| Compound | Case | Method | Remark | N 1s core ionization energy (relative to the vacuum level of the surface with no adsorbate, calibrated using one experimental peak) [eV] |
|---|---|---|---|---|
| monoclinic HfO₂ (-111) surface after fluorination (18.3 × 10¹⁴ F atoms/cm²) | N atom (bonded to 2 C and Zr; one of 2 alike) of intact adsorbed ZrCp(NMe2)3, surface coverage 0.76 nm⁻² | PBEsol ΔSCF on r²SCAN+rVV10 geometries | its lab check passed, but had no case like this; the surface is metastable, as it has a lower form; partly dissociated, with a bond stretched by over 18%; a bond of the surface opens | 404.46 |